First-principles data

Our DFT code (r2SCAN) run on GaAs, doped with 10^19.5 cm⁻³ Be, grown at 550 °C with anion share 0.3 finished: common logarithm of the number of holes per cubic centimeter = 19.50, supersaturation Δμ = -0.128 eV
VASP (PBEsol with hybrid band edges) run on 10^19 cm⁻³ Nb-doped MoS2 from growth at 700 °C and anion share 0 finished: common logarithm of the number of holes per cubic centimeter = 17.83, supersaturation Δμ = -0.0843 eV
Our DFT code (r2SCAN) run on 10^20.51 cm⁻³ Nb-doped MoTe2 from growth at 800 °C and anion share 0.35 finished: common logarithm of the number of holes per cubic centimeter = 20.51, acceptor energy level = 0.0649 eV, log10 concentration at the solubility limit (at./cm³) = 21.07, supersaturation Δμ = -0.260 eV
HSE (25% exact exchange in Si, 33% in Ge) defect energies with mass action run on Ga-doped Ge (10^20.11 cm⁻³) grown at 720 °C finished: common logarithm of the number of holes per cubic centimeter = 20.11
VASP (PBEsol with hybrid band edges) run on 10^19 cm⁻³ Cd-doped GaSb from growth at 400 °C and anion share 0.8 finished: common logarithm of the number of holes per cubic centimeter = 19.00, log10 of the compensating charge density in e/cm³ = 13.37, supersaturation Δμ = -0.114 eV
Our DFT code (r2SCAN) run on GaSe, doped with 10^17.5 cm⁻³ Be, grown at 600 °C with anion share 0 finished: common logarithm of the number of holes per cubic centimeter = 16.72, acceptor energy level = 0.178 eV, log10 of the compensating charge density in e/cm³ = 15.47, supersaturation Δμ = 0.137 eV
Our DFT code (r2SCAN) run on 10^18.46 cm⁻³ Na-doped SnS from growth at 310 °C and anion share 1 finished: common logarithm of the number of holes per cubic centimeter = 19.49, supersaturation Δμ = -0.305 eV
VASP (PBEsol) run on 10^17 cm⁻³ Zn-doped GaAs from growth at 900 °C and anion share 0 finished: common logarithm of the number of holes per cubic centimeter = 17.79, log10 of the compensating charge density in e/cm³ = 13.29, log10 concentration at the solubility limit (at./cm³) = 20.23, supersaturation Δμ = -1.07 eV